At the RPBE at r2SCAN's lattice level, beryllium replacing indium next to hydrogen at an interstitial site in InP (0 charge state, C_3v configuration) (remark: further local modes may be missing) shows a H–P bond length at the defect (64-site supercell, single k-point) of 1.430 Å and a Be–H bond length at the defect (64-site supercell, single k-point) of 2.007 Å.

At the HSE06 at r2SCAN's lattice level, cadmium replacing gallium next to hydrogen at an interstitial site in GaP (0 charge state, C_3v configuration) shows a H–P bond length at the defect (64-site supercell, single k-point) of 1.395 Å.